r²SCAN run on Li2Ta5Ru3Ir3Al2Sn3 (101) (Imm2) (remark: may be polar) finished: E_surf = 2.3 J/m^2
r²SCAN run on Ni20Zn3B6 (Fm-3m), (311) surface, no spin finished: E_surf = 2.5 J/m^2
r2SCAN+rVV10 run on Rb2Cd2BrCl5 (120) (Pmc21) finished: E_surf = 0.4 J/m^2
r²SCAN run on PtBe (211) (P213) finished: E_surf = 1.9 J/m^2
r2SCAN+rVV10 run on LiPdBi (0001) (P63/mmc) finished: E_surf = 0.7 J/m^2
r2SCAN+U run on BeMo2O4 (Pnma), (121) surface finished: E_surf = 1.8 J/m^2
r²SCAN run on Zr3CuBe5 (10-11) (P-62m) finished: E_surf = 2.2 J/m^2
r²SCAN run on EuB2O4 (110) (Pccn) finished: E_surf = 0.6 J/m^2
r2SCAN+rVV10 run on Sr2PdBON (001) (P4/nmm) finished: E_surf = 0.8 J/m^2
r2SCAN+rVV10 run on Na2ScSbSe4 (01-15) (R-3m) finished: E_surf = 0.4 J/m^2
r²SCAN run on MnFe6Co (R-3m), (10-10) surface finished: E_surf = 2.5 J/m^2
r²SCAN run on Cu5Si (11-21) (P-62m) finished: E_surf = 1.5 J/m^2
r2SCAN+rVV10 run on HgV2O6 (011) (P-1) (remark: perhaps lowered by a distortion) finished: E_surf = 0.7 J/m^2
r²SCAN run on Lu2O2S (21-30) (P63/mmc) finished: E_surf = 1.3 J/m^2
r²SCAN run on NiZn2 (21-30) (P-62m), non-spin-polarized finished: E_surf = 1.4 J/m^2
r2SCAN+rVV10 run on CsSm2CuSe4 (110) (Cmcm) finished: E_surf = 0.6 J/m^2